Computed values

Within ωB97M-V/C-PCM//B3LYP-D4 with no outer waters, the aqueous-phase conversion of [In(H2O)6]³⁺ to [In(C2H4NO2)(H2O)4]²⁺ by uptake of C2H4NO2⁻ and loss of 2 H2O (ligand, in any protonation state: glycinate) (remark: the same calculation in ωB97M-V/SMD missed its lab check) is found to have a log stability constant (log₁₀ K) at 25 °C of 28.6.

[In(H2O)6]^3+ + NO3^- <=> [In(NO3)(H2O)5]^2+ + H2O (aqueous) (ligand, in any protonation state: nitrate) was studied in PBE0-D3(BJ)/SMD//B3LYP-D4 with no outer waters (remark: the same calculation in ωB97M-V/SMD missed its lab check; the method's mean absolute error on like measurements is 8.8 log units), where its log stability constant (log₁₀ K) at 25 °C equals 2.7.

the aqueous equilibrium [Ni(H2O)6]²⁺ + C5H7O2⁻ ⇌ [Ni(C5H7O2)(H2O)4]⁺ + 2 H2O (ligand, in any protonation state: acetylacetonate) was studied in r2SCAN-D4/SMD//B3LYP-D4 with no outer waters (remark: the same calculation in ωB97M-V/SMD missed its lab check; the method's mean absolute error on like measurements is 8.8 log units), where its log stability constant (log₁₀ K) at 25 °C equals 17.2.

the aqueous equilibrium [CdCl3(H2O)3]⁻ + Cl⁻ ⇌ [CdCl4]²⁻ + 3 H2O was studied in ωB97M-V/C-PCM//B3LYP-D4 with no outer waters (remark: the same calculation in ωB97M-V/SMD missed its lab check), where its log stability constant (log₁₀ K) at 25 °C equals 6.5.

Within ωB97M-V/C-PCM//B3LYP-D4 with no outer waters, [Ba(H2O)9]²⁺ + C2H3O2⁻ = [Ba(C2H3O2)(H2O)7]⁺ + 2 H2O (aqueous) (ligand, in any protonation state: acetate) (remark: the same calculation in ωB97M-V/SMD missed its lab check) is found to have a log stability constant (log₁₀ K) at 25 °C of 6.2.

Within r2SCAN-D4/SMD//B3LYP-D4 with 12 explicit outer waters, the displacement of H2O from [Co(H2O)6]³⁺ by C6H5N3 to form [Co(C6H5N3)(H2O)5]³⁺ in aqueous solution (ligand, in any protonation state: benzotriazole) (remark: the same calculation in ωB97M-V/SMD missed its lab check; the method's mean absolute error on like measurements is 1.9 log units) is found to have a log stability constant (log₁₀ K) at 25 °C of 3.5.

Within r2SCAN-D4/SMD//B3LYP-D4 with 12 explicit outer waters, the aqueous equilibrium [Ce(H2O)8]³⁺ + NH3 ⇌ [Ce(NH3)(H2O)8]³⁺ (remark: the same calculation in ωB97M-V/SMD missed its lab check; the method's mean absolute error on like measurements is 1.9 log units; Ce's f orbital was held fixed, which can move it by several kJ/mol) is found to have a log stability constant (log₁₀ K) at 25 °C of 3.1.

the aqueous equilibrium [Cu(C3H2O4)(H2O)3] + C3H2O4²⁻ ⇌ [Cu(C3H2O4)2(H2O)]²⁻ + 2 H2O (ligand, in any protonation state: malonate) was studied in PBE0-D3(BJ)/SMD//B3LYP-D4 with 12 explicit outer waters (remark: the same calculation in ωB97M-V/SMD missed its lab check; the method's mean absolute error on like measurements is 2.2 log units), where its log stability constant (log₁₀ K) at 25 °C equals 1.6.